[SevenNet-0 (machine-learned potential)] caesium hexafluoromanganate(IV) (Cs2MnF6) (P-3m1): volume = 20 Å^3/atom
[r2SCAN+rVV10] YInTi2O7 (Imma): electron band mass = 0.43 m0
[SevenNet-l3i5 (machine-learned potential)] Ti2Nb2MoNi (P4mm), +3% biaxial strain in the (110) plane, other dimensions held: strain energy = 27.89 meV per atom, mean in-plane stress (negative in compression) = 8.714 GPa
[r²SCAN] Ba6SnO8 (Fm-3m), -1.5% biaxial strain in the (001) plane (remark: doubtful: two programs disagree under PBEsol): strain energy = 4.964 meV per atom